DFT results

We ran optB88-vdW//r²SCAN+rVV10 on the reaction C6H5S* + H2O → PhSH + OH* at a full inhibitor layer of benzenethiol (bound by PhSH → C6H5S* + ½ H2; 5.4 per nm²) on bare Cu(111) (1.48 nm² cell) (remark: r2SCAN+rVV10 missed its lab check on layers' densities and losses) and found that its transition-state level, with the zero of energy at the separated reactants is 0.69 eV, its final-state energy with products adsorbed, relative to reactants at infinite separation is 0.50 eV, its net reaction energy with reactants and products at infinite separation is 0.92 eV and its ΔE_des (gaseous product) is 0.41 eV.
When the reaction Mo(MeCp)(CO)2(NO) → Mo(MeCp)(CO)(NO)* + CO (Mo(MeCp)(CO)2(NO) = dicarbonyl(methylcyclopentadienyl)(nitrosyl)molybdenum) at a full inhibitor layer of bis(dimethylamino)dimethylsilane (bound by SiMe2(NMe2)2 + H* → SiC4H12N* + C2H7N; 2.1 per nm²), less one molecule per cell, on amorphous SiO2 with 4.1 OH per nm² (1.45 nm² cell) is calculated with optB88-vdW//r²SCAN+rVV10 (remark: not checked against measurements; one patch of a glass that a learned potential made; the reference layer relaxed to a lower form; the slab has a lower form), the transition-state level, with the zero of energy at the separated reactants is 1.05 eV, the activation energy Ea referenced to the adsorbed state is 2.07 eV, the ΔETS = ETS(with inhibitor) − ETS(without inhibitor), best site on each surface is 0.37 eV, the final-state energy with products adsorbed, relative to reactants at infinite separation is 1.01 eV and the net reaction energy with reactants and products at infinite separation is 1.05 eV.
When the reaction MoOF4 → MoOF3* + F* at a full inhibitor layer of butanethiol (bound by BuSH → C4H9S* + ½ H2; 6.1 per nm²) on clean W(110) (1.48 nm² surface unit cell) is calculated with r²SCAN+rVV10 (remark: not checked against measurements; the top may be a constrained point on the way into the layer), the transition-state level, with the zero of energy at the separated reactants is 0.23 eV and the ΔETS = ETS(with inhibitor) − ETS(without inhibitor), best site on each surface is 4.30 eV.
We ran r²SCAN+rVV10 on the reaction [C6H5O]* + Ru(tmm)(CO)3 → [C6H5O]Ru(tmm)(CO)2* + CO (Ru(tmm)(CO)3 = tricarbonyl(trimethylenemethane)ruthenium) at a full inhibitor layer of phenol (bound by phenol → C6H5O* + ½ H2; 5.6 per nm²) on bare TiN(100) (1.78 nm² cell) (remark: not checked against measurements; from a constrained structure, not a true saddle; other bonds change too) and found that its transition-state level, with the zero of energy at the separated reactants is 11.32 eV and its activation energy Ea referenced to the adsorbed state is 11.73 eV.
We ran r²SCAN+rVV10 on the reaction Mo(CO)6 → Mo(CO)5* + CO* at a full inhibitor layer of acetic acid (bound by AcOH → C2H3O* + O* + ½ H2; 3.9 per nm²) on clean Mo(110) (1.54 nm² surface unit cell) (remark: not checked against measurements; from a constrained structure, not a true saddle; other bonds change too) and found that its transition-state level, with the zero of energy at the separated reactants is 0.52 eV, its activation energy Ea referenced to the adsorbed state is 1.10 eV and its ΔETS = ETS(with inhibitor) − ETS(without inhibitor), best site on each surface is 5.83 eV.
We ran rev-vdW-DF2//r²SCAN+rVV10 on the reaction Mn(EtCp)2 → C14H17Mn* + H* (by C-H scission; Mn(EtCp)2 = bis(ethylcyclopentadienyl)manganese) on clean Ru(0001) (1.01 nm² surface unit cell) (remark: r2SCAN+rVV10 missed its lab check on barriers; crowded by its periodic images; the gas's spin state is unsure) and found that its transition-state level, with the zero of energy at the separated reactants is -4.00 eV.
We ran optB88-vdW//r²SCAN+rVV10 on the reaction [C6H6N]* + Ru(tmm)(CO)3 → [C6H6N]Ru(tmm)(CO)2* + CO (Ru(tmm)(CO)3 = tricarbonyl(trimethylenemethane)ruthenium) at a full inhibitor layer of aniline (bound by aniline + OH* → C6H6N* + H2O; 3.6 per nm²), less one molecule per cell, on OH-covered wurtzite CoO(0001) (5.7 bridging OH/nm²) as a model for the native oxide on Co (1.40 nm² surface unit cell) (remark: not checked against measurements; a higher saddle may lie on the way; from a constrained structure, not a true saddle; the constraint may raise the top; this method nearly closes the oxide's gap) and found that its transition-state level, with the zero of energy at the separated reactants is 2.85 eV and its activation energy Ea referenced to the adsorbed state is 3.65 eV.
When the reaction O-H* + Hf(OiPr)4 → O-Hf(OiPr)3* + iPrOH (Hf(OiPr)4 = tetraisopropoxohafnium) at a full inhibitor layer of bis(dimethylamino)dimethylsilane (bound by SiMe2(NMe2)2 + H* → SiC4H12N* + C2H7N; 1.7 per nm²), less one molecule per cell, on amorphous HfO2 with 6.7 OH/nm² (1.19 nm² surface unit cell) is calculated with rev-vdW-DF2//r²SCAN+rVV10 (remark: not checked against measurements; one patch of a glass that a learned potential made), the transition-state level, with the zero of energy at the separated reactants is -1.17 eV, the ΔETS = ETS(with inhibitor) − ETS(without inhibitor), best site on each surface is 0.96 eV, the final-state energy with products adsorbed, relative to reactants at infinite separation is -1.73 eV and the net reaction energy with reactants and products at infinite separation is -1.10 eV.
When the reaction [C7H5O2]* + MoO2Cl2 → Cl* + [C7H5O2]MoO2Cl at a full inhibitor layer of benzoic acid (bound by PhCOOH + NH2* → C7H5O2* + NH3; 4.3 per nm²), less one molecule per cell, on NH2/NH-terminated amorphous Si3N4 (4.3 NH2/nm², 4.3 NH/nm²) (1.16 nm² surface unit cell) is calculated with HSE06-D3(BJ)//r²SCAN+rVV10 (remark: not checked against measurements; an unconfirmed saddle; its edge-sharing tetrahedra may be unusually reactive; one patch of a glass that a learned potential made; the slab has a lower form), the transition-state level, with the zero of energy at the separated reactants is 1.22 eV and the activation energy Ea referenced to the adsorbed state is 1.98 eV.
When the reaction O-H* + MoO2Cl2 → O-MoO2Cl* + HCl at a full inhibitor layer of pinacolborane (bound by HBpin + H* → BC6H12O2* + H2; 2.7 per nm²), less one molecule per cell, on amorphous Al2O3 with 7.2 OH/nm² (1.11 nm² surface unit cell) is calculated with ωB97M-V//r²SCAN+rVV10 (remark: not checked against measurements; one patch of a glass that a learned potential made; the slab has a lower form), the transition-state level, with the zero of energy at the separated reactants is -0.49 eV and the activation energy Ea referenced to the adsorbed state is 1.09 eV.
When the reaction MoCl5 → MoCl4* + Cl* at a full inhibitor layer of aniline (bound by aniline + OH* → C6H6N* + H2O; 3.3 per nm²), less one molecule per cell, on hydroxylated hexagonal La2O3(0001), with 10.0 OH per nm² (1.20 nm² cell) is calculated with optB88-vdW//r²SCAN+rVV10 (remark: not checked against measurements; a surface atom is drawn up, over an unknown barrier; from a constrained structure, not a true saddle; other bonds change too; the slab has a lower form; the surface has many forms, and lower ones may exist), the transition-state level, with the zero of energy at the separated reactants is -2.81 eV and the ΔETS = ETS(with inhibitor) − ETS(without inhibitor), best site on each surface is 1.08 eV.
We ran optB88-vdW//r²SCAN+rVV10 on the reaction Ru(C5H5)* + H2 → RuH* + CpH on a-TiO2 with 4.1 OH nm⁻², bearing O-Ru(C5H5)* from O-H* + RuCp2 → O-Ru(C5H5)* + CpH (1.46 nm² surface unit cell) (remark: not checked against measurements; a higher saddle may lie on the way; one patch of a glass that a learned potential made; the reference surface relaxed to a lower form) and found that its transition-state level, with the zero of energy at the separated reactants is 0.95 eV.